{"formula": "Zn2ZrSc2", "sg": "Cmcm", "xc": "r²SCAN", "formation energy [eV per atom]": -0.3}
{"formula": "Ag3RbTe2", "sg": "C2/m", "xc": "HSE06", "calculated VBM–CBM gap [eV]": 1.0}
{"formula": "YCs3F6", "sg": "P21/c", "xc": "r²SCAN", "electron effective mass at 17° from the normal to the ab plane [m_0]": 0.48, "effective electron mass m*e (⊥ to that direction) [m_0]": 0.51}
{"formula": "TaPaK2O6", "sg": "P4mm", "xc": "r²SCAN", "nearest-neighbour bond length d(Ta–O) [angstrom]": 1.83, "nearest-neighbour bond length d(Pa–O) [angstrom]": 2.15, "nearest-neighbour bond length d(K–O) [angstrom]": 2.91}